Computed values

## MgZnO2 (space group R-3m), neutral Mg vacancy, 28-atom cell
PBE results
total spin moment per cell: 1.998 Bohr magnetons
maximum spin magnetic moment on a single atom: 0.171 Bohr magnetons

## Tl3ClBr2 (space group P-6m2, #187), neutral Cl monovacancy (VCl), -2.4% biaxial strain in the (0001) plane of the ordered structure, 24-atom supercell
PBE results
remark: doubtful: the moment doesn't fit the electron count, so bands are partly filled on this k-mesh
total spin moment per cell: 0.778 Bohr magnetons
maximum spin magnetic moment on a single atom: 0.016 Bohr magnetons

## BaSrTi2O6 (BST 50/50) (space group P4mm, #99), neutral Ti monovacancy (VTi) (6-fold site), 40-site supercell
PBE+U results
remark: doubtful: the moment doesn't fit the electron count, so bands are partly filled on this k-mesh
total spin moment per cell: 2.623 Bohr magnetons
maximum spin magnetic moment on a single atom: 0.404 Bohr magnetons

## BiTeI (bismuth tellurium iodide) (space group P63mc, #186), Se substitutional on I (SeI), 1 out of 8
r2SCAN results
remark: doubtful: the moment doesn't fit the electron count, so bands are partly filled on this k-mesh
total spin moment per cell: 0.889 Bohr magnetons
maximum spin magnetic moment on a single atom: 0.212 Bohr magnetons

## InGa5P6 (space group P3m1), Ge substituting for Ga (site 3 of 5), 1 in 15
LDA results
remark: doubtful
total spin moment per cell: 0.200 Bohr magnetons
maximum spin magnetic moment on a single atom: 0.021 Bohr magnetons

## WMo3S4Se4 (space group P3m1, #156), As substitutional on S (AsS) (site 2 of 4), 25% As substitution
HSE06 results
remark: doubtful
total spin moment per cell: 0.042 Bohr magnetons
maximum spin magnetic moment on a single atom: 0.036 Bohr magnetons

## CdI2-type hafnium(IV) sulfide, Sb substitutional on Hf (SbHf), +3% biaxial strain in the (0001) plane, 1/9 doping
HSE06 results
remark: doubtful
total spin moment per cell: 1 Bohr magnetons

## Al2InN3 (space group Cmc21, #36), neutral N monovacancy (VN) (3-fold site), 48-site supercell
HSE06 results
remark: doubtful
total spin moment per cell: 0.500 Bohr magnetons
maximum spin magnetic moment on a single atom: 0.014 Bohr magnetons

## AlGa2As3 (space group I-4m2, #119), neutral Ga monovacancy (VGa), 54-site supercell
PBE results
remark: doubtful: the moment doesn't fit the electron count, so bands are partly filled on this k-mesh
total spin moment per cell: 1.25 Bohr magnetons
maximum spin magnetic moment on a single atom: 0.103 Bohr magnetons

## RbCl (rubidium chloride) (space group R-3m, #166), Ba substitutional on Rb (BaRb), biaxial ε∥ = +1% on (111), 25% Ba
LDA results
remark: doubtful
total spin moment per cell: 0.010 Bohr magnetons
maximum spin magnetic moment on a single atom: 0.006 Bohr magnetons

## InGa2Al3N6 (space group P3m1, #156), Fe substitutional on Ga (FeGa) (site 1 of 2), 1 out of 6
PBEsol results
total spin moment per cell: 5 Bohr magnetons
maximum spin magnetic moment on a single atom: 3.413 Bohr magnetons

## Ga5Al3Se8 (space group P3m1), Cd substituting for Al (site 2 of 3), 16.7% Cd
PBE+D3(BJ) results
remark: doubtful
total spin moment per cell: 0.165 Bohr magnetons
maximum spin magnetic moment on a single atom: 0.035 Bohr magnetons

## Bi2O2Se (bismuth oxyselenide) (space group I4/mmm, #139), neutral Bi monovacancy (VBi), 25-site supercell
PBEsol results
remark: doubtful: the moment doesn't fit the electron count, so bands are partly filled on this k-mesh
total spin moment per cell: 1.37 Bohr magnetons
maximum spin magnetic moment on a single atom: 0.143 Bohr magnetons

## layered Li2MnO3 (space group C2/m, #12), Cd substitutional on Li (CdLi) (site 2 of 3), 1 out of 12
LDA results
remark: doubtful
total spin moment per cell: 0.002 Bohr magnetons
maximum spin magnetic moment on a single atom: 2.217 Bohr magnetons

## MnP2GeSe6, neutral Se monovacancy (VSe) in a sheet, 30-site supercell
PBE results
total spin moment per cell: 15 Bohr magnetons
maximum spin magnetic moment on a single atom: 4.621 Bohr magnetons

## Mg2AlNbO6 (space group R3, #146), neutral Al monovacancy (VAl), 40-site supercell
RPBE results
total spin moment per cell: 3 Bohr magnetons
maximum spin magnetic moment on a single atom: 0.352 Bohr magnetons

## Ti3MnO8 (space group P63mc, #186), Sn substitutional on Ti (SnTi), 1 out of 6
PBE+U results
total spin moment per cell: 6 Bohr magnetons
maximum spin magnetic moment on a single atom: 3.162 Bohr magnetons

## InAlO3 (space group R32, #155), Mo substitutional on In (MoIn), 1 out of 8
PBEsol results
total spin moment per cell: 3 Bohr magnetons

## cristobalite-like boron orthophosphate, neutral B monovacancy (VB), 30-site supercell
PBE results
total spin moment per cell: 3 Bohr magnetons
maximum spin magnetic moment on a single atom: 0.352 Bohr magnetons

## rh-indium sesquioxide, Cd substitutional on In (CdIn), 12.5% Cd substitution
mBJ results
total spin moment per cell: 1 Bohr magnetons
maximum spin magnetic moment on a single atom: 0.208 Bohr magnetons

## PbCdSSe (space group P3m1, #156), Bi substitutional on Cd (BiCd), 1 out of 9
rev-vdW-DF2 results
remark: doubtful
total spin moment per cell: 0.415 Bohr magnetons
maximum spin magnetic moment on a single atom: 0.036 Bohr magnetons

## Cd6SSe5 (space group P3m1, #156), neutral Cd monovacancy (VCd) (site 2 of 6), 36-site supercell
PBE+D3 results
remark: doubtful: the moment doesn't fit the electron count, so bands are partly filled on this k-mesh
total spin moment per cell: 0.821 Bohr magnetons
maximum spin magnetic moment on a single atom: 0.127 Bohr magnetons

## MgZn2Te3 (space group P3m1, #156), Sb substitutional on Mg (SbMg), 1 out of 4
HSE06 results
remark: doubtful
total spin moment per cell: 0.999 Bohr magnetons

## SiO2 (silicon(IV) oxide) (space group C2, #5), N substitutional on O (NO) (site 5 of 5), 6.25% N substitution
r2SCAN results
total spin moment per cell: 1 Bohr magnetons

## InGaP2 (space group R3m), Cd substituting for In (site 2 of 2), under -1% of biaxial strain in the (0001) plane ({111} on the underlying cubic axes), 1 in 8
LDA results
remark: doubtful
total spin moment per cell: 0.324 Bohr magnetons
maximum spin magnetic moment on a single atom: 0.069 Bohr magnetons

## SnMoS4 (space group P-6m2), neutral Sn interstitial, 24-atom cell
rev-vdW-DF2 results
remark: doubtful
total spin moment per cell: 0.435 Bohr magnetons
maximum spin magnetic moment on a single atom: 0.111 Bohr magnetons

## ScInN2 (space group Pmmn, #59), neutral In monovacancy (VIn), 32-site supercell
PBE results
remark: doubtful: the moment doesn't fit the electron count, so bands are partly filled on this k-mesh
total spin moment per cell: 1.929 Bohr magnetons
maximum spin magnetic moment on a single atom: 0.152 Bohr magnetons

## PbSiC2 (space group P3m1, #156), neutral Pb monovacancy (VPb) (site 2 of 3), 36-site supercell
PBEsol results
remark: doubtful: the moment doesn't fit the electron count, so bands are partly filled on this k-mesh
total spin moment per cell: 2.25 Bohr magnetons
maximum spin magnetic moment on a single atom: 0.227 Bohr magnetons

## CdZn4O5 (space group Cm, #8), neutral Zn monovacancy (VZn) (site 3 of 4), 30-site supercell
PBE results
remark: doubtful: the moment doesn't fit the electron count, so bands are partly filled on this k-mesh
total spin moment per cell: 1.763 Bohr magnetons
maximum spin magnetic moment on a single atom: 0.332 Bohr magnetons

## GaAlP2 (space group P3m1, #156), neutral P monovacancy (VP) (next to 1 Al and 3 Ga), 36-site supercell
PBE0 results
remark: doubtful
total spin moment per cell: 1 Bohr magnetons

## ScAlN2 (space group R3m, #160), neutral interstitial F (F(i)), 28-site supercell
PBE results
total spin moment per cell: 1 Bohr magnetons
maximum spin magnetic moment on a single atom: 0.057 Bohr magnetons

## mullite-type Bi2Al4O9, neutral Bi monovacancy (VBi), 30-site supercell
PBEsol results
total spin moment per cell: 1 Bohr magnetons
maximum spin magnetic moment on a single atom: 0.287 Bohr magnetons